1. CrSnVO6 [P4_2nm, no. 102]: r2SCAN+U closest V–O contact distance 1.86 Å, closest Cr–O contact distance 1.97 Å, closest Sn–O contact distance 2.04 Å
2. Pd7Cu2Zn2 [C2/m, no. 12]: r2SCAN meta-GGA formation energy -0.23 eV per atom